Calculated properties

r2SCAN meta-GGA gives a Fe-for-Ti substitution (FeTi) in rutile (titanium(IV) oxide) (M_tot = 5 μ_B at q = -1, M_tot = 4 μ_B at q = -2) (remark: depends on the cell's size; this method missed its lab check) a trap level E_t − E_v (2−/−) of 1.98 eV and a trap depth E_c − E_t (2−/−) of 0.24 eV.

Experiment gives Si (Fd-3m) a defect level below the conduction band of 0.62 eV (for Nb, donor, Nb implanted, junction space-charge techniques). DD-RSH-CAM gives a substitutional Nb impurity (NbSi) in elemental silicon-I (remark: less sure for a partly filled d or f shell) a trap level E_t − E_v (0/+) of 0.36 eV.

RPBE on rescaled r2SCAN geometries gives the Mn-F complex (substitutional Mn and off-center substitutional F on two Co sites) in cobalt metal (Co) (space group Fm-3m) (108-site supercell, pair separation 3.76 Å, lattice-site separation 4.30 Å, 2 common host neighbors, F coordinated by 4 Co) (remark: the same calculation in r2SCAN missed its lab check on indium's pairs in Cu and Ag; may include binding to the vacancy beside F) a pair binding energy (positive when binding is favorable) of 0.022 eV.

r2SCAN meta-GGA gives a W-for-Ti substitution (WTi) in titanium aluminum carbide (Ti2AlC) (space group P63/mmc) a net Bader charge of tungsten of 0.35 e, a W magnetic moment of 0 μ_B, an Ω_rel of -3.0 Å3 and a minimum W-C distance of 2.09 Å.

r2SCAN meta-GGA predicts that a Nb-for-In substitution (NbIn) in zinc-blende indium monophosphide (M_tot = 0 μ_B at q = +2, M_tot = 1 μ_B at q = +1) (remark: such values missed their lab check) has an emission FWHM at 0 K for electron capture in charge state +2 of 0.14 eV.

rev-vdW-DF2//r2SCAN+rVV10 predicts that the etch step *Sn + *OH + HBr(g) → *Sn-Br + H2O(g) (HBr turning OH into H2O; once the site has reacted with 1 HBr) on bare rutile SnO2(110) (1.29 nm² cell) (remark: not checked against measurements; sensitive to the slab's thickness) has an E(separated products) − E(separated reactants) of 0.84 eV, a ΔE_rxn (separated reactants → separated products, best site found) of 0.04 eV and an energy change on forming the adsorbed products from the separated reactants of -1.12 eV.

HISS predicts that the Zr-vacancy pair (ZrSi–VO) in quartz (silicon(IV) oxide) (space group P3221) (total magnetization (μB): 0 for q = +2, 1 for q = +1, metastable minimum for q = +2) (remark: one charge is never the lowest (negative U); this method missed its lab check) has a trap level E_t − E_v (+/2+) of 3.98 eV and a trap depth E_c − E_t (+/2+) of 4.99 eV.

rev-vdW-DF2 predicts that the Al/Ir-terminated IrAl(110) surface covered by a layer of F atoms (F coverage of 5.9 atoms/nm²) (remark: this method missed its lab check on pure metals) has a per-F average adsorption energy relative to gaseous HF minus one-half gaseous H2, negative if exothermic of -0.82 eV.